First-principles data

| formula | space group | system | experimental value | theory | remark | result |
|---|---|---|---|---|---|---|
| B2 table salt | Pm-3m | - | NaCl (rock salt, Fm-3m): density 2.17 g/cm³ | DFT (PBE) | - | lattice constant a 3.505 angstrom; density 2.254 g/cm³; average nearest-neighbor distance 3.035 angstrom |
| SnSi5Ge6 | P3m1 | - | - | DFT (PBEsol) | - | ΔHf 0.06 eV per atom |
| Co3TiSi8 | Cmmm | under 4 GPa pressure | - | PET-OMAD-S (machine-learned potential) | - | mean atomic volume 13.3 Å3/atom |
| KLaHfNbO6 | F-43m | - | - | DFT (PBE) | doubtful: it includes the strain energy of another functional's geometry | ΔHf -2.93 eV per atom |
| CaSn2AsBi | P3m1 | - | - | DFT (PBEsol) | - | density 6.215 g/cm³; average nearest-neighbor distance 2.967 angstrom; lattice constant a 5.148 angstrom; lattice parameter c 6.535 angstrom; mean distance between the Sn site and its first-shell neighbors 3.119 angstrom |
| Sn3Ge5 | Cm | - | - | DFT (PBE) | - | total DOS at the Fermi energy 0.054 states/eV per atom |
| K3HI2 | P4/mmm | - | - | DFT-LDA | doubtful | electron effective mass m* 0.72 m0 |
| LiV7O12 | C2/m | - | - | r2SCAN meta-GGA | - | highest spin moment of any atom 1.890 μ_B |
| TaNbO4 | P21/c | (010) in-plane biaxial strain of -1% | - | r2SCAN meta-GGA | - | density of states N(E) averaged over approximately EF ± 0.4 eV 0.374 states/eV per atom; elastic strain energy 2.006 meV/atom; average in-plane stress (σxx + σyy)/2 (tensile > 0) -2.820 GPa |
| CdZn5S3Se3 | Cm | - | - | SevenNet-0 (machine-learned potential) | - | minimum optical phonon frequency ω_min at the Γ point (imaginary modes negative) 53.88 1/cm |
| KScZn2F8 | Cm | - | - | WC | - | electron effective mass m* 0.66 m0 |
| GdPtHgCd | F-43m | +0.8% uniaxial strain along [111] | - | DFT (PBE) | - | mean atomic volume 21.9 Å3/atom |
| Al2AsSb | R3m | +2.4% (10-10) biaxial strain, out-of-plane dimension fixed | - | DFT (PBE) | - | elastic strain energy 12.66 meV/atom; average in-plane stress (σxx + σyy)/2 (tensile > 0) 3.000 GPa |
| Sc2OSeTe | P1 | - | - | LAK | doubtful: it includes the strain energy of another functional's geometry | ΔHf -2.02 eV per atom |
| Sn3PtSe8 | C2/m | -0.5% biaxial strain in the (001) plane | - | HSE06@PBE | - | theoretical minimum direct band gap 1.367 eV |
| Sr2ZrNbO6 | P4/mmm | under 8 GPa pressure | - | LAK | - | theoretical electronic band gap 0.00 eV |